trigonal Ag2 Ni1 Se6 Ti2 (space group P-31m) was studied in r²SCAN shifted to the HSE06 gap, where its static refractive index n(0) equals 4.13, its high-frequency dielectric constant equals 17.1, its real refractive index (589 nm) equals 3.54, its long-wavelength refractive-index anisotropy equals 0.739, its birefringence value (Δn) at λ = 589 nm equals 0.046 and its photon energy at which the direct absorption coefficient reaches 1 μm⁻¹ equals 1.07 eV.